compound, symmetry, functional, enthalpy of formation [eV per atom]
rhombohedral InB₄N₄P, R3m, DFT-PBEsol, -0.2
tetragonal CuCo₄Ti₅, P4/mmm, DFT-PBEsol, -0.3
rhombohedral Al₃Cu₃Ni, R3m, SevenNet-0 (machine-learned potential), -0.2
triclinic ordered K₂.₅Rb₁.₅ThSe₄, P1, DFT-PBEsol, -1.3